First-principles data

## Pb<sub>4</sub>Al<sub>4</sub>Sc<sub>3</sub>Y [Cm]
LDA results
density of states N(E) averaged over approximately E<sub>F</sub> ± 0.4 eV: 0.464 states/eV per atom

## CoFe<sub>2</sub>Ge [P4/mmm]
r²SCAN results
density of states N(E) averaged over approximately E<sub>F</sub> ± 0.4 eV: 0.651 states/eV per atom
spin polarization around the Fermi energy: -45.56 %
maximum atom-resolved spin moment: 2.896 μB

## ordered Sc<sub>3</sub>Al<sub>0.5</sub>Ga<sub>0.5</sub>Si<sub>2</sub> [C2/m], -1.6% biaxial strain in the (001) plane
HSE06 results
density of states N(E) averaged over approximately E<sub>F</sub> ± 0.4 eV: 0.394 states/eV per atom
strain energy E<sub>s</sub>: 8.058 meV atom⁻¹
direction-averaged in-plane stress σ<sub>ip</sub> (positive for tension): -4.503 GPa

## Sn<sub>3</sub>Ca<sub>4</sub>As<sub>5</sub> [Cm]
rev-vdW-DF2 results
density of states N(E) averaged over approximately E<sub>F</sub> ± 0.4 eV: 0.377 states/eV per atom

## GaCaBa<sub>2</sub>O [P4/mmm]
AM05 results
density of states N(E) averaged over approximately E<sub>F</sub> ± 0.4 eV: 0.516 states/eV per atom

## Al<sub>9</sub>CuAg<sub>2</sub> [P-3m1]
LDA results
remark: doubtful
density of states N(E) averaged over approximately E<sub>F</sub> ± 0.4 eV: 0.315 states/eV per atom

## VTi<sub>2</sub>C<sub>2</sub>N [C2/m]
r²SCAN results
density of states N(E) averaged over approximately E<sub>F</sub> ± 0.4 eV: 0.402 states/eV per atom
max. Γ phonon freq. (computed cell): 726.5 cm^-1

## AlMgYLa [Imm2]
GGA-PBEsol results
density of states N(E) averaged over approximately E<sub>F</sub> ± 0.4 eV: 0.711 states/eV per atom
max. Γ phonon freq. (computed cell): 229.6 cm^-1

## In<sub>8</sub>Au<sub>2</sub>PdNi [I4/mmm], on the lattice of NiPdAu2Sn8
r²SCAN results
density of states N(E) averaged over approximately E<sub>F</sub> ± 0.4 eV: 0.382 states/eV per atom

## ZrGaAl2 [Fmmm]
GGA-PBEsol results
density of states N(E) averaged over approximately E<sub>F</sub> ± 0.4 eV: 0.336 states/eV per atom
max. Γ phonon freq. (computed cell): 331.5 cm^-1

## FrPtClF5 [Cm]
r2SCAN-L results
density of states N(E) averaged over approximately E<sub>F</sub> ± 0.4 eV: 0.902 states/eV per atom

## WInO4 [P21/c], -3.6% uniaxial strain along [100], other dimensions held
HSE06 results
density of states N(E) averaged over approximately E<sub>F</sub> ± 0.4 eV: 0.309 states/eV per atom
strain energy E<sub>s</sub>: 13.51 meV atom⁻¹
longitudinal stress in uniaxial tension (+) or compression (−): -10.36 GPa